Computed values

When interstitial H (charge +1; 4.6 Å into the amorphous ZrO2 from the interface; nearest its centre are H at 0.0 Å, O at 1.0 Å and O at 2.2 Å) in a stack of amorphous SiO2 with an amorphous ZrO2 overlayer is calculated with PBEsol on HSE06 geometries (remark: atoms' shifts narrowly missed their lab check; one small model of the interface), the initial-state O 1s binding-energy shift caused by the defect (one atom 3.5 Å from the defect's centre) is 0.26 eV.
We ran PBEsol on HSE06 geometries on an O vacancy (charge +2; 3.3 Å into the amorphous HfO2 from the interface; nearest its centre are O at 2.2 Å, O at 2.3 Å and O at 2.4 Å) in a stack of amorphous InGaZnO4 with an amorphous HfO2 overlayer (remark: atoms' shifts narrowly missed their lab check; one small model of the interface) and found that its initial-state O 1s binding-energy shift caused by the defect (one atom 2.2 Å from the defect's centre) is 0.51 eV, its initial-state O 1s binding-energy shift caused by the defect (one atom 2.3 Å from the defect's centre) is 0.54 eV, its initial-state O 1s binding-energy shift caused by the defect (one atom 2.4 Å from the defect's centre) is 0.53 eV, its initial-state Hf 4f binding-energy shift caused by the defect (one atom 2.4 Å from the defect's centre) is 0.19 eV, its initial-state Hf 4f binding-energy shift caused by the defect (mean over 2 atoms 2.5 Å from the defect's centre) is 0.25 eV and its initial-state O 1s binding-energy shift caused by the defect (one atom 2.5 Å from the defect's centre) is 0.51 eV.
We ran PBEsol on HSE06 geometries on interstitial H (charge +1; 5.8 Å into the amorphous HfO2 from the interface; nearest its centre are H at 0.0 Å, O at 1.0 Å and O at 1.7 Å) in a stack of amorphous SiO2 with an amorphous HfO2 overlayer (remark: atoms' shifts narrowly missed their lab check; one small model of the interface) and found that its initial-state O 1s binding-energy shift caused by the defect (one atom 1.0 Å from the defect's centre) is 0.59 eV, its initial-state O 1s binding-energy shift caused by the defect (one atom 1.7 Å from the defect's centre) is 0.29 eV, its initial-state O 1s binding-energy shift caused by the defect (one atom 2.5 Å from the defect's centre) is 0.21 eV, its initial-state Hf 4f binding-energy shift caused by the defect (one atom 2.6 Å from the defect's centre) is 0.18 eV, its initial-state Hf 4f binding-energy shift caused by the defect (one atom 2.7 Å from the defect's centre) is 0.14 eV and its initial-state O 1s binding-energy shift caused by the defect (one atom 2.9 Å from the defect's centre) is -0.07 eV.
We ran PBEsol on HSE06 geometries on interstitial C (charge 0; 5.7 Å into the amorphous SiO2 from the interface; nearest its centre are C at 0.0 Å, O at 1.2 Å and Si at 1.9 Å) in a stack of SiO2-covered 4H-SiC(1-100) (remark: atoms' shifts narrowly missed their lab check; one small model of the interface) and found that its initial-state O 1s binding-energy shift caused by the defect (one atom 3.5 Å from the defect's centre) is -0.08 eV, its initial-state O 1s binding-energy shift caused by the defect (one atom 3.6 Å from the defect's centre) is -0.10 eV, its initial-state Si 2p binding-energy shift caused by the defect (one atom 3.7 Å from the defect's centre) is -0.06 eV and its initial-state Si 2p binding-energy shift caused by the defect (one atom 3.9 Å from the defect's centre) is -0.09 eV.
When interstitial H (charge +1; 2.6 Å into the amorphous Al2O3 from the interface at the Ga face (0001) of GaN; nearest its centre are H at 0.0 Å, O at 1.0 Å and Al at 2.3 Å) in a stack of Al2O3-covered GaN(0001) is calculated with PBEsol on HSE06 geometries (remark: atoms' shifts narrowly missed their lab check; one small model of the interface; the glass has partly ordered), the initial-state O 1s binding-energy shift caused by the defect (one atom 2.6 Å from the defect's centre) is 0.43 eV, the initial-state Al 2p binding-energy shift caused by the defect (one atom 2.7 Å from the defect's centre) is 0.69 eV, the initial-state O 1s binding-energy shift caused by the defect (mean over 2 atoms 2.9 Å from the defect's centre, the lower in value of 2 sorts there) is 0.36 eV, the initial-state O 1s binding-energy shift caused by the defect (one atom 2.9 Å from the defect's centre, the higher in value of 2 sorts there) is 0.42 eV, the initial-state Al 2p binding-energy shift caused by the defect (one atom 3.0 Å from the defect's centre) is 0.35 eV and the initial-state Al 2p binding-energy shift caused by the defect (one atom 3.2 Å from the defect's centre, the lower in value of 2 sorts there) is 0.30 eV.
We ran PBEsol on r2SCAN geometries on N on O's site (1.5 Å into the monoclinic HfO2(010) from the electrode's outer plane; nearest its centre are N at 0.0 Å, Ti at 1.8 Å and Ti at 2.0 Å) in a stack of MIM structure with a monoclinic HfO2(010) dielectric, TiN(001) electrodes and 7.5 × 10¹⁴ cm⁻² of excess O (remark: atoms' shifts narrowly missed their lab check; one small model of the interface; includes a wider rearrangement of the stack) and found that its initial-state O 1s binding-energy shift caused by the defect (one atom 3.0 Å from the defect's centre, the higher in value of 2 sorts there) is 0.17 eV, its initial-state N 1s binding-energy shift caused by the defect (one atom 3.1 Å from the defect's centre) is -0.05 eV, its initial-state O 1s binding-energy shift caused by the defect (one atom 3.2 Å from the defect's centre) is -0.01 eV and its initial-state Hf 4f binding-energy shift caused by the defect (one atom 3.2 Å from the defect's centre) is -0.10 eV.
We ran PBEsol on HSE06 geometries on an O vacancy with added F (charge +1; 0.3 Å into the amorphous Si4O5N2 from the interface; nearest its centre are F at 0.1 Å, Si at 1.7 Å and Si at 2.0 Å) in a stack of Si4O5N2 on (001) silicon (remark: atoms' shifts narrowly missed their lab check; one small model of the interface) and found that its initial-state O 1s binding-energy shift caused by the defect (one atom 3.2 Å from the defect's centre) is 0.40 eV, its initial-state Si 2p binding-energy shift caused by the defect (one atom 3.4 Å from the defect's centre) is 0.53 eV, its initial-state Si 2p binding-energy shift caused by the defect (one atom 3.5 Å from the defect's centre) is 0.52 eV, its initial-state O 1s binding-energy shift caused by the defect (one atom 3.8 Å from the defect's centre) is 0.41 eV, its initial-state Si 2p binding-energy shift caused by the defect (mean over 2 atoms 3.8 Å from the defect's centre, the lower in value of 2 sorts there) is 0.35 eV and its initial-state Si 2p binding-energy shift caused by the defect (mean over 2 atoms 3.8 Å from the defect's centre, the higher in value of 2 sorts there) is 0.45 eV.